First-principles data

Within r2SCAN+rVV10, the reaction N-Ti(C5H5)(NMe2)2* + NH3 → N-Ti(C5H5)(NH2)(NMe2)* + HNMe2 (co-reactant's ligand exchange; following N-H* + TiCp(NMe2)3 → N-Ti(C5H5)(NMe2)2* + HNMe2; the grafted Ti is bonded to one N of the surface) on NH-terminated TiN(111) with NH at every N site of the next layer (0.93 nm² surface cell) is found to have a transition-state Bader charge of the reacting Ti atom of 2.06 e and a transition-state Bader charge of the reacting H atom of 0.50 e.
The ligand transfer O* + Hacnac → O-H* + acnac* (acnac = 4-iminopent-2-en-2-olate), which hands acnac to a top Ti atom (originally bonded to 5 O) on (110)-oriented rutile TiO2 with a bare surface (1.15 nm² surface cell) was studied in r2SCAN+rVV10 (remark: sensitive to the slab's thickness), where its transition-state Bader charge of the reacting Ti atom equals 2.38 e, its transition-state Bader charge of the reacting H atom equals 0.59 e and its transition-state Bader charge of the reacting N atom equals -1.33 e.